DFT results

Calculations on a neutral Ge-on-Ti antisite (8-fold site) in Ti5Ge3 [P63/mcm] (32-atom cell) with PBEsol yield an average DOS within approximately ±0.4 eV of the Fermi level of 0.740 states/eV per atom. With LDA, we obtain for a neutral Sb interstitial (Sbᵢ) in Zr₃Ni₃Sb₄ [#220] (40-atom supercell, referenced to the pure elements) (remark: doubtful: it includes the strain energy of another functional's geometry) a formation energy E_f of 3.44 eV. With optB88-vdW, we obtain for a neutral N vacancy (site 2 of 3) in Sc4InN5 [R-3m] (30-atom cell, from the pure elements) (remark: doubtful: it includes the strain energy of another functional's geometry) a formation energy E_f of 4.64 eV. Calculations on Se substituting for P (site 2 of 6) in InGaP2 [Cm] (1 in 18) with PBEsol yield a substitution energy of 0.56 eV.